Simulation summary

[HSE06] TlAgCd2Se4 (Cm) (remark: k-mesh untested): phonon thermal conductivity along a at room temperature from the BTE with HSE06 force constants = 1.43 W/mK, lattice thermal conductivity κb at room temperature from HSE06 BTE calculations = 1.61 W/mK, BTE-predicted c-direction phonon thermal conductivity κph at room temperature in HSE06 = 1.26 W/mK, Tr(κL)/3 of the isotope-pure crystal at room temperature from the phonon Boltzmann equation with HSE06 = 1.44 W/mK, lattice thermal conductivity (LTC) along the highest-LTC direction, HSE06-BTE, 300 K = 1.61 W/mK
[Boltzmann equation in the hybrid HSE06] Mg2Al3CrS8 (R-3m): HSE06 BTE fraction of phonon thermal conductivity arising from intermode tunneling at room temperature = 3.40 %, average phonon broadening relative to mode frequency at room temperature from the BTE with the HSE06 hybrid functional = 1.04 %
[HSE06+D3] ScInTe3 (Cmc2_1) (remark: without spin-orbit coupling): computed band gap Eg = 0.17 eV
[r2SCAN] NiCuAl (Cmcm), (130)-oriented surface, without spin polarization: specific surface energy = 1.99 J m⁻²